DFT results

a free-standing (100) film of 6 cation layers cut from antipolar orthorhombic (Pbca) Hf0.5Zr0.5O2, indexed on a 10.0 × 5.2 × 5.1 Å cell, Hf and Zr in alternate planes, 1×2 cell, bare by r2SCAN+rVV10 (remark: this method missed its lab check) -> percent change in the distance between cation planes 1 and 2 with respect to the bulk (counting inward from each surface and averaging the two) -2.2 %, percent change in the distance between cation planes 2 and 3 with respect to the bulk (counting inward from each surface and averaging the two) 0.2 %, percent change in the distance between cation planes 3 and 4 with respect to the bulk (counting inward from each surface and averaging the two) -0.3 %
free-standing (010) slab of polar orthorhombic (Pca21) HfO2 with 6 cation layers, polar axis c, 2×1 cell, bare by r2SCAN+rVV10 (remark: this method missed its lab check) -> Δd_1,2/d_bulk (cation layers counted from the higher-vacuum-level face) 4.3 %, Δd_2,3/d_bulk (cation layers counted from the higher-vacuum-level face) -0.7 %, Δd_3,4/d_bulk (cation layers counted from the higher-vacuum-level face) 0.3 %, Δd_4,5/d_bulk (cation layers counted from the higher-vacuum-level face) -0.7 %, Δd_5,6/d_bulk (cation layers counted from the higher-vacuum-level face) 4.4 %
free-standing ZrO2 slab (parent phase: monoclinic P21/c, orientation: (101), cation layers: 5), bare by r2SCAN+rVV10 (remark: this method missed its lab check) -> percent change in the distance between cation planes 1 and 2 with respect to the bulk (counting inward from each surface and averaging the two) -27.4 %, percent change in the distance between cation planes 2 and 3 with respect to the bulk (counting inward from each surface and averaging the two) 16.4 %
a free-standing (110) film of 4 cation layers cut from rutile (P42/mnm) TiO2, bare by r2SCAN+rVV10 (remark: this method missed its lab check) -> percent change in the distance between cation planes 1 and 2 with respect to the bulk (counting inward from each surface and averaging the two) 0.4 %, percent change in the distance between cation planes 2 and 3 with respect to the bulk (counting inward from each surface and averaging the two) 3.6 %